Calculated properties

Q: What does MS0 give for the (100) surface of CaMgGa2Al [#119] (8.5 Å film) (remark: doubtful)?
A: The density of states N(E) averaged over approximately EF ± 0.2 eV is 0.371 states/eV per atom.

Q: What does r2SCAN+D3(BJ) give for Bi2PoSe2 [#160]?
A: The E_form is -0.36 eV/atom.

Q: What does GGA-PBEsol give for CuAg3Zn2Si2Te8 [#5]?
A: The enthalpy of mixing ΔH_mix from the I-42m end members Cu2ZnSiTe4 and Ag2ZnSiTe4 is 3.974 meV/atom.

Task: estimate the r²SCAN result for a neutral Zr vacancy in ZrCrGe [P31m] (27-atom cell).
Answer: average nearest-neighbor outward relaxation at the defect site -0.009 Å and largest displacement of a host atom 0.197 Å